Computed values

formula  symmetry  case  method  remark  result
SmAg2Si2  Fmmm  Sc substituting for Sm, 1 in 6  PBEsol  -  average DOS within approximately ±0.4 eV of the Fermi level 1.469 states/eV per atom; spin polarisation near the Fermi level 15.97 %; cell spin magnetic moment 5.642 Bohr magnetons; maximum site-projected spin moment 5.550 Bohr magnetons
rhombohedral lanthanum gallium oxide  R-3c  Ba dopant on a La site, 1 in 8  BLYP  doubtful: it includes the strain energy of another functional's geometry  substitutional energy 3.69 eV
Sn1 Te4 Ti1  I-4  Sb dopant on a Sn site, 1 in 5  HSE06  -  substitutional energy 0.84 eV
Al1 Hf1 Ni1 Pd1  P-3m1  neutral antisite Pd on the Hf sublattice, 32-atom cell, from the pure elements  MACE-MPA-0 (machine-learned potential)  -  formation energy E$_{f}$ 1.53 eV
hafnium trisulphide  P2$_{1}$/m  Na dopant on a Hf site, 1 in 8  rVV10  -  cell spin magnetic moment 0.932 Bohr magnetons; maximum site-projected spin moment 0.130 Bohr magnetons
palladium(II) selenite  C2/m  ultrathin sheet, 1 layer  r2SCAN+rVV10  -  ionization potential 4.87 eV
Al1 Ga7 Ge4 O20  P2  -  OFR2  doubtful: it includes the strain energy of another functional's geometry  formation energy -1.93 eV/atom
(001)-oriented Al2 C1 Ta3 surface  P4$_{1}$32  3.5 Å film  HSE06  doubtful  workfunction 4.08 eV
C4 Ta1 Ti4 V3  R3m  -  HSE06  -  average DOS within approximately ±0.4 eV of the Fermi level 0.516 states/eV per atom
VNi3Se4  P-43m  Ta substituting for V, 1 in 4  PBEsol  -  average DOS within approximately ±0.4 eV of the Fermi level 0.849 states/eV per atom
C7 Hf1 Nb2 Ta4  C2/m  neutral C-site vacancy (next to 2 Hf, 1 Nb and 3 Ta), 28-atom cell  PBEsol  -  average DOS within approximately ±0.4 eV of the Fermi level 0.332 states/eV per atom
Rh2CoAl3  P4/mmm  -  LDA (VWN)  -  calculated VBM–CBM gap 0.00 eV
(010)-oriented S2 Sc6 Se3 Si1 surface  C2/m  5.6 Å film  HSEsol  -  average DOS within approximately ±0.2 eV of the Fermi level 0.308 states/eV per atom
Co1 Si1 V1  P-62m  neutral Si-site vacancy (next to 3 Co and 6 V), 27-atom cell  PBEsol  doubtful  cell spin magnetic moment 5.594 Bohr magnetons
Cl2 Cs2 F4 Rh1  I4/mmm  neutral Cl-site vacancy, 36-atom cell, from the pure elements  HSE06  doubtful: it includes the strain energy of another functional's geometry  formation energy E$_{f}$ 1.27 eV
Cd2 In1 O8 Sc3  Cm  neutral O-site vacancy (site 8 of 8), 28-atom cell, from the pure elements  HSE06  doubtful: it includes the strain energy of another functional's geometry  formation energy E$_{f}$ 2.75 eV
Co5NiB2  Pmn21  C substituting for B (site 2 of 2), 1 in 8  PET-OMat-S (machine-learned potential)  -  substitutional energy 1.20 eV
Au1 Ca1 Pd1  C2/m  neutral Ca-site vacancy, 36-atom cell  HSE06  -  average DOS within approximately ±0.4 eV of the Fermi level 0.288 states/eV per atom
(100)-oriented Rb2 Sn1 Sr1 Te4 surface  I-42m  13.0 Å film  rev-vdW-DF2  -  ionization potential 5.25 eV
Ag1 Sc5 Se8  I-4m2  Al dopant on a Sc site (4-fold site), 1 in 10  r2SCAN-L  doubtful: it includes the strain energy of another functional's geometry  substitutional energy 1.84 eV
Pb1 Pt5 Si1  P4/mmm  As dopant on a Si site, 1 in 4  r2SCAN+SOC  -  substitutional energy 1.78 eV
Mg3 Pd1  P6$_{3}$/mmc  -  r2SCAN  -  average DOS within approximately ±0.2 eV of the Fermi level 0.432 states/eV per atom
Ga1 In1 S1 Se1  P2/m  -  HSE06  -  calculated minimum direct band gap 2.321 eV; directionally averaged hole effective mass (harmonic mean) 0.524 m_e
(11-20)-oriented Al1 Lu1 Mg1 O4 surface  R3m  5.0 Å film  HISS  -  calculated VBM–CBM gap 5.28 eV